Calculated properties

When an O atom (bonded to 2 In and 2 Zn; 3.18 Å from the defect) at an O vacancy (charge +2; the missing O was bonded to 2 In and 2 Zn; nearest metals Zn at 2.4 Å, In at 2.6 Å, Zn at 2.6 Å, In at 2.7 Å and In at 3.3 Å) in amorphous phase of In-Ga-Zn-O with 5:1:3 cation stoichiometry is calculated with r²SCAN (remark: not checked against measurements; a learned potential made the glass; includes a lasting rearrangement of the glass; without the cell's charged background, about 0.2 eV higher per unit of positive charge; with the core hole its sign may differ), the initial-state O 1s binding-energy shift (relative to its element's mean in the defect-free film) is 0.14 eV and the initial-state O 1s binding-energy shift (relative to the same atom without the defect) is 0.28 eV.

When Cl trapped at a vacancy of O in RuO2 (P42/mnm) (Cl next to 3 Ru and 5 O, including the vacancy's formation, Cl taken from HCl with release of H2, removed O referred to the pure element) is calculated with r²SCAN (remark: not checked against measurements; run without spin, though r2SCAN would give the crystal moments), the solution energy (without zero-point energy) is 3.71 eV and the solution energy (with zero-point energy) is 3.73 eV.

When a C atom (bonded to H, O and 2 C) of intact adsorbed iPrOH on am-HfO2 with a surface F concentration of 6.7 at./nm² (adsorbate coverage of 0.84 per nm²) is calculated with r2SCAN on r2SCAN+rVV10 geometries (remark: one small patch, and a learned potential made the glass; the surface is metastable, as it has a lower form; a bond of the surface opens), the Bader charge of C (ground state) is 0.50 e, the Bader charge of C (with the core hole, counting its charge) is -0.58 e and the adsorbate's gain of Bader electrons with the core hole (which overstates the charge transfer) is 0.10.

We ran HSE06 on the C–Hf complex (CSi–HfSi) in beta-silicon nitride (charge-state-specific ground-state geometry) (remark: the supercell may bias an open shell's anisotropy; not checked against measurements) and found that its slope of the formation energy with tensile biaxial strain in the (001) plane (charge -1, Fermi level at the valence band top) is -270 meV/%, its slope of the formation energy with tensile strain under uniaxial stress along [100] (charge -1, Fermi level at the valence band top, minimum over orientations) is -289 meV/% and its slope of the formation energy with tensile strain under uniaxial stress along [100] (charge -1, Fermi level at the valence band top, maximum over orientations) is 58 meV/%.

We ran transition-state theory on PBEsol with r2SCAN+rVV10's prefactor on a single Cl adatom on bare rutile TiO2(110) (remark: the same calculation in r2SCAN+rVV10 missed its lab check on barriers; depends on the slab's thickness) and found that its rate per path of hopping in the second easiest direction (25 °C) is 0.80 s⁻¹, its rate per path of hopping in the second easiest direction (100 °C) is 260 s⁻¹, its rate per path of hopping in the second easiest direction (250 °C) is 190000 s⁻¹ and its rate per path of hopping in the second easiest direction (400 °C) is 7.5e+06 s⁻¹.

When an ordered monolayer of the phosphonic acid C11H23O3P (R-PO(OH)2 → RPO3H* + ½ H2, R = undec-10-enyl) on clean Au(111) single-crystal surface (surface density 4.58 molecules per nm², 1 in each cell) is calculated with rev-vdW-DF2 (remark: not checked against measurements; without the herringbone reconstruction), the reaction energy per molecule (from the uncoated surface and the gas, negative if favourable) is -1.26 eV, the reaction energy per area (from the uncoated surface and the gas, negative if favourable) is -5.8 eV/nm² and the work function of the uncoated surface is 5.44 eV.

When gaseous InC6H16NO in the saturated vapor over solid In2(C2H6NO)2(Et)4 (C2H6NO has SMILES NCC[O-]) (molecular crystal, sp. gr. P21/c, Z(primitive) = 2, assumed isotypic with the Al analogue) is calculated with rev-vdW-DF2 (remark: this method missed its lab check on differences between like compounds; melting and decomposition are ignored; this method overstates metal-organics' vapor pressures, on average over tenfold; this functional's sublimation energies depend on the pseudopotentials), the mole fraction (at the temperature where the vapor pressure is 1 Torr) is 0.0059.

When an O vacancy capturing one H in amorphous Sn-Zn-O (Sn:Zn = 1:1) is calculated with HSE06 (relaxed in HSE06) (remark: a learned potential made the glass; not checked against measurements; in r2SCAN it would probably ionise first at some sites), the standard deviation over sites of the lowest single-hop barrier (charge +1, from H on metal to a hydroxyl) is 0.37 eV.

We ran LDA on perovskite-type NaTaO3 ((111) film at 0% biaxial strain, space group Pnma, pseudocubic axes a ≤ b ≤ c) (remark: the same calculation in PBEsol on the r2SCAN+rVV10 structure missed its lab check; functionals give different space groups) and found that its optical permittivity along a is 5.32, its optical permittivity along b is 5.32 and its optical permittivity along c is 5.31.

When the V_N–C complex in Ta5N6 (P63/mcm) (carbon with 5 Ta and 1 N in its coordination shell) is calculated with r²SCAN (remark: the real crystal is probably full of vacancies, unlike this ideal one), the Bader charge of C is -1.72 e and the Bader volume of C is 11.7 Å³.

When Si2H6 adsorbed on Ru/Si-terminated CsCl-type RuSi(110) precovered with 3.1 PF3 per nm² (0.97 nm² cell) is calculated with RPBE//rev-vdW-DF2 (remark: the same calculation in rev-vdW-DF2 missed its lab check on clean surfaces; an adsorbate has partly split; it may split as it lands), the adsorption energy (negative if bound) is -0.58 eV and the change in adsorption energy from the clean surface (positive if weaker) is 1.19 eV.

When C_Si close to the SiO2–Si3N4 interface (1.8 Å into the amorphous SiO2 from interface 2, at a site bonded to 1 N + 3 O, Fermi level at the VBM of amorphous Si3N4, against graphite and Si) is calculated with r²SCAN (remark: one site in one model; includes a wider rearrangement of the stack; its depth differs with its charge; not checked against measurements), the formation energy (charge -1) is 8.99 eV and the formation energy (charge -2) is 11.00 eV.

When interstitial H in amorphous In-Hf-O with an In/Hf atomic ratio of 5/1 (155-atom supercell, sample 5, EF at the CBM, referenced to ½H2) is calculated with HSE06 (remark: a learned potential made the glass; not checked against measurements), the formation energy at the most stable site (charge +1) is -1.00 eV, the formation energy at the most stable site (charge -1, counting only the hydride at -1) is 0.72 eV and the formation energy at the most stable site (charge -1, as a hydroxyl beside two trapped electrons) is 0.25 eV.

We ran PBE0-D3(BJ) on r2SCAN+rVV10 geometries on the reaction Ga-O + H2S → Ga-SH + H-O of one molecule with one Ga-O bond in amorphous Ga2O3 (at one 1.91 Å bond picked for a low transition state, with the attacked Ga bonded to 5 O, and the leaving O to 3 Ga at angles of 120° and 121° to the bond) (remark: the same calculation in r2SCAN+rVV10 missed its lab check on reaction energies; a learned potential made the glass; other bonds change too; the search is unsure in glasses with a metal; the attacked bond doesn't fully break) and found that its reaction energy (from the free gas and the empty glass, negative if favourable) is 0.34 eV.

When vacancy-mediated migration of Re in tungsten (W) (Pm-3n) (substitutional on the W site, paired with V_W) is calculated with optB86b-vdW on r2SCAN geometries (remark: the same calculation in r2SCAN missed its lab check on differences between solutes), the activation energy of diffusion with equilibrium vacancies is 6.50 eV and the activation energy of diffusion at a fixed vacancy concentration is 2.89 eV.

When the Sn–O bond-breaking reaction of HBr with the Sn(CH3)(OH)2-OSn(OH)2CH3 cluster (Sn-oxo photoresist model) in water (explicit solvation by 3 extra waters, 1 molar etchant in preassociated form, bond from metal to entering group formed first) is calculated with ωB97M-V/SMD//B3LYP-D4 (remark: this method missed its lab check; the metal has fewer neighbors than in many solids, so may react far more easily than its film; the metal may hold too few waters; ωB97M-V's barriers on metals are below measured ones; forms with a further bridge, which can be much lower, were left out), the Gibbs energy barrier at 25 °C (largest rise from the reactants or any minimum reached first) is 21.7 kJ/mol and the log10 of the Eyring rate per bond in s⁻¹ (25 °C, 1 mol/L of preassociated etchant) is 9.0.